Simulation summary

HSE predicts that the Ge-O pair (Ge(Si)–Oᵢ) in alpha-quartz SiO₂ in P3₂21, trigonal (charge +2, spin 1, about C1 symmetry, nucleus: O with 1 O at 1.22 Å and 1 Si at 1.93 Å, 1.22 Å from the atom with the most spin) has a net p spin on the atom (in its PAW sphere) of 0.583 electrons. HISS gives V_N near the SiO₂/Si₃N₄ interface (6.2 Å from interface 2 in a-Si₃N₄, coordinated by 3 Si) (remark: one site in one model; not converged with the cell's size; the same calculation in HSE06 missed its lab check) an effective correlation energy U (charge -3) of 1.17 eV. rev-vdW-DF2//r2SCAN+rVV10 gives TiCl₄ on hydroxylated β-Ga₂O₃(010) (5.8 terminal and 5.8 bridging OH per nm²) (not dissociated, surface concentration 0.73E14 cm-2) (remark: not checked against measurements) an adsorption energy (negative if bound) of -1.52 eV. RPBE gives oxygen in fcc copper at the (111)/(1̄1̄5)[11̄0] asymmetric tilt boundary (Σ = 9) (areal solute density 1/1.00 nm⁻²) (remark: the same calculation in r2SCAN missed its lab check) a segregation energy from an interstitial site in bulk Cu (negative if bound) (most stable site) of -0.72 eV. r2SCAN+rVV10 predicts that HfO₂:(La,Nb) in the polar Pca2₁ phase, on 3.12% and 3.12% of cation sites respectively (stress-free cell, one SQS of composition Hf₃₀LaNbO₆₄, uniform +P to -P reversal, polar ↔ spacer layers) has a mean travel of the anions relative to the cations of 0.571 Å and an effective charge of an anion over its travel of -1.95 e. r²SCAN predicts that Na on the Zn site (NaZn) in GaInZnO₄ in R3m, rhombohedral (ordered model, q = -1) has an on-site force constant of Na (softest direction) of 6.8 eV/Å², an on-site force constant of Na (intermediate direction) of 6.8 eV/Å² and an on-site force constant of Na (stiffest direction) of 8.1 eV/Å². B2GP-PLYP-D3(BJ)//ωB97X-D3(BJ) predicts that electron-impact ion-pair formation from gas-phase POBr giving PO⁺ and Br⁻ (remark: not checked against measurements) has a thermochemical threshold energy at 0 K of 8.16 eV. rev-vdW-DF2 gives Ti(CH3NCH2)(N(CH3)2)2Cp adsorbed on Al-terminated γ-TiAl(110) a shortest bond from adsorbate C to surface Al of 2.12 Å, a shortest bond from adsorbate N to surface Al of 2.11 Å, a longest Ti-C bond length within the adsorbate of 2.57 Å, a longest Ti-N bond length within the adsorbate of 2.18 Å, a longest C-N bond length within the adsorbate of 1.48 Å and a longest C-C bond length within the adsorbate of 1.42 Å.